Compound & Space group & Theory & Result \\
\hline
AlIn4GaSe6 & Cm & HSE06+D3 & mean distance from In to its 4 nearest neighbours 2.666 Å; mean distance from Al to its 4 nearest neighbours 2.467 Å \\
AlInO3 & C2/m & r²SCAN & mean distance from In to its 4 nearest neighbours 2.148 Å; mean distance from Al to its 4 nearest neighbours 1.785 Å \\
Al3In2As2Sb3 & Cm & r²SCAN & mean distance from In to its 4 nearest neighbours 2.724 Å; mean distance from Al to its 4 nearest neighbours 2.618 Å \\
AlIn4GaP4As2 & Cm & HSE06 & mean distance from In to its 4 nearest neighbours 2.558 Å; mean distance from Al to its 4 nearest neighbours 2.456 Å \\
H4AlInCl10 & P1 & rev-vdW-DF2 & mean distance from In to its 4 nearest neighbours 2.423 Å \\
In3GaSb2Bi2 & C2 & r²SCAN & mean distance from In to its 4 nearest neighbours 2.879 Å; mean distance from Ga to its 4 nearest neighbours 2.720 Å \\
In2GaAl2P3Sb2 & C2 & HSE06 & mean distance from In to its 4 nearest neighbours 2.618 Å; mean distance from Ga to its 4 nearest neighbours 2.514 Å \\
Zr3Rh2PdAl2In & Amm2 & r²SCAN & mean distance from In to its 4 nearest neighbours 2.766 Å \\
AlIn3PAsSb2 & Amm2 & r²SCAN & mean distance from In to its 4 nearest neighbours 2.708 Å \\
AlIn2GaSe2S2 & Cm & r2SCAN+D3(BJ) & mean distance from In to its 4 nearest neighbours 2.654 Å; mean distance from Al to its 4 nearest neighbours 2.429 Å \\
La3Cu4Al2In2 & Fmm2 & GGA-PBEsol & mean distance from In to its 4 nearest neighbours 2.662 Å \\
Al5In3Sb4As4 & Cm & HSE06 & mean distance from In to its 4 nearest neighbours 2.721 Å \\
Al4InAs2Sb3 & Cm & r²SCAN & mean distance from In to its 4 nearest neighbours 2.700 Å; mean distance from Al to its 4 nearest neighbours 2.608 Å \\
ordered Al0.75In0.25N & Amm2 & r²SCAN & mean distance from In to its 4 nearest neighbours 2.108 Å \\
Ga2InB3AsSb5 & Pmm2 & r²SCAN & mean distance from In to its 4 nearest neighbours 2.721 Å \\
InGa3Sb2Bi2 & C2 & r²SCAN & mean distance from In to its 4 nearest neighbours 2.857 Å; mean distance from Ga to its 4 nearest neighbours 2.713 Å \\
In2AlTe3 & C2/m & HSE06+D3 & mean distance from In to its 4 nearest neighbours 2.821 Å \\
Al3InB4Sb6As2 & Cm & r2SCAN+rVV10 & mean distance from In to its 4 nearest neighbours 2.614 Å; mean distance from Al to its 4 nearest neighbours 2.551 Å \\
Au2Cu2AlIn3Te8 & C2 & r²SCAN & mean distance from In to its 4 nearest neighbours 2.819 Å; mean distance from Al to its 4 nearest neighbours 2.671 Å \\
In7GaAl2P6As4 & C2 & HSE06 & mean distance from In to its 4 nearest neighbours 2.564 Å; mean distance from Ga to its 4 nearest neighbours 2.436 Å \\
ordered Al0.75In0.25S & Pm & GGA-PBEsol & mean distance from In to its 4 nearest neighbours 2.576 Å; mean distance from Al to its 4 nearest neighbours 2.403 Å \\
GaIn2N3 & Cc & r²SCAN & mean distance from In to its 4 nearest neighbours 2.161 Å \\
In2Ga2TeSe2S & Pm & r2SCAN+D3(BJ) & mean distance from In to its 4 nearest neighbours 2.666 Å; mean distance from Ga to its 4 nearest neighbours 2.503 Å \\